Computed values

Task: estimate the r²SCAN result for NaSr2Y2Os6Si6 (space group I4/mmm).
Answer: E_form -0.6 eV per atom

Q: What does r²SCAN give for L12 HfPt3 (space group Pm-3m)?
A: The E_form is -1.1 eV per atom.
Measurements on HfPt3 (P63/mmc) find a formation enthalpy of -513 kJ/mol, or -1.33 eV/atom (298 K).

Q: What does r2SCAN+rVV10 give for PbBi25MnThSe18S3 (space group P1)?
A: The E_form is -0.4 eV per atom.

Task: estimate the r2SCAN+rVV10 result for Cs6Hg3F2 (space group P4/mbm).
Answer: E_form -1.1 eV per atom

Q: What does r2SCAN+rVV10 give for zinc-blende LiBr?
A: The E_form is -1.7 eV per atom.
Experimentally, LiBr (NaCl type, Fm-3m) has a formation enthalpy of -83.9 kcal/mol, or -1.82 eV/atom (298 K).

Q: What does r²SCAN give for PbZnO2 (space group P63mc)?
A: The E_form is -1.4 eV per atom.

Task: estimate the r²SCAN result for NaBiSiO5 (space group Pna21).
Answer: E_form -1.9 eV per atom

Q: What does r2SCAN+U+rVV10 give for TiO(SO4) (space group P4/n)?
A: The E_form is -2.2 eV per atom.
Experiment gives TiO(SO4) (phase not stated) a formation enthalpy of -1637 kJ/mol, or -2.4238 eV/atom (298 K).